DFT results

With rev-vdW-DF2, we obtain for Rh(C2H4)2(acac) adsorbed on Rh(211) precovered with 11.2 B per nm² (1.78 nm² cell, acac: acetylacetonate) a largest C-O bond length inside the adsorbate of 1.38 Å.